Calculated properties

crystal, symmetry, system, functional, result
BeRh2O4, Fd-3m, "temperature: 300, grain: 20", Boltzmann equation in r2SCAN, "κl,avg (300 K, phonon BTE, r2SCAN) 33.97 W/m-K; r2SCAN BTE phonon thermal conductivity κph in the direction of poorest heat conduction at 300 K 33.97 W/m-K; anisotropy factor κ_lat(max)/κ_lat(min) at T = 300 K from the BTE with the r2SCAN meta-GGA 1.00; r2SCAN Boltzmann-equation mean phonon linewidth relative to frequency at 300 K 0.6 %; coherence fraction κC/(κP + κC) at 300 K from r2SCAN BTE calculations 2 %; lattice contribution to the thermal conductivity κ_lat (300 K, 20 nm grains, r2SCAN) 9.2 W/m-K"
CuZn₃, "Cmcm, no. 63", -, r²SCAN, net magnetization 0.00 μB/atom
NaC₄N₃, "P6₃22, no. 182", -, r²SCAN, ΔHf 0.17 eV atom⁻¹
K₂MgGeSe₄, "I-42m, no. 121", -, r2SCAN+rVV10, net magnetization 0.00 μB/atom
KInP2S6, R3, -, r2SCAN+rVV10, ΔHf -0.67 eV atom⁻¹
CsLiSn₂, "R-3m, no. 166", -, r²SCAN, calculated density 4.42 g/cm^3; energy relative to competing phases 50 meV/atom; energy of cohesion 2.53 eV atom⁻¹; electronic density of states at the Fermi level N(EF) 0.03 per eV per atom
LiY₂RuI₂, "P-3m1, no. 164", -, r2SCAN+rVV10, average volume per atom 26.8 Å³/atom
LiRhS₂, "P-3m1, no. 164", -, r²SCAN, calculated density 4.60 g/cm^3; energy of cohesion 4.20 eV atom⁻¹
TlSnF₃, "P4/nmm, no. 129", -, r2SCAN+rVV10, calculated density 6.77 g/cm^3; energy relative to competing phases 12 meV/atom; energy of cohesion 3.94 eV atom⁻¹
SrGaGeH, "P3m1, no. 156", -, HSE, calculated minimum direct band gap 1.24 eV; calculated density 4.98 g/cm^3; energy relative to competing phases -53 meV/atom
Rb₂Sr(TeO₃)₂, "R-3, no. 148", -, r²SCAN, average volume per atom 20.5 Å³/atom
LiGaH₄, "I4₁/a, no. 88", -, r2SCAN+rVV10, average volume per atom 9.5 Å³/atom